First-principles data

When Y3Cu3AlIn2 (Amm2) is calculated with HSE (remark: doubtful: it includes the strain energy of another functional's geometry), the energy of mixing ΔE_mix (reference states: YCuIn and YCuAl, both in space group P6̄2m) is 2.025 meV per atom.